First-principles data

formula; symmetry; system; theory; remark; result
LiNaTe2; P6_3/mmc; biaxially strained by -0.75% in the (0001) plane; DFT-PBEsol; -; lattice strain perpendicular to the (0001) planes 0.187 %
2H-tin disulfide; P-3m1; applied [11-20]–[0001] shear of +2.25%; PBE+D3(BJ); -; "average distance from each atom to its closest neighbor 2.579 angstrom; smallest first-neighbour distance of sulfur 2.579 angstrom; d_max from S to its first coordination shell 2.588 angstrom"
ZnGe2HfO5; P3m1; -; HSE06@PBE; -; theoretical VBM–CBM gap 2.0 eV
Sn3PbO4; Cm; -; rev-vdW-DF2; -; "lattice parameter a 5.118 angstrom; cell length b 4.714 angstrom; c-axis length 12.06 angstrom; D_calc 7.163 g/cm3; average distance from each atom to its closest neighbor 2.169 angstrom; conventional unit-cell parameter β 91.36 degrees"
Cd2SeTe; P3m1; -; Stillinger-Weber (force field); without LO-TO splitting; highest phonon wavenumber at q = 0 (without LO–TO splitting) 241 cm-1
Li5In3O4; Pm; -; DFT-PBEsol; -; theoretical VBM–CBM gap 0.2 eV
PdPtSe2S2; -; sheet, +2.25% uniaxial strain along a shortest lattice vector, other dimensions held; HSE06@PBE; -; theoretical VBM–CBM gap 2.0 eV
Ga5SbSe4Te5; Cm; -; DFT (LDA); -; mean atomic volume 26 Å³/atom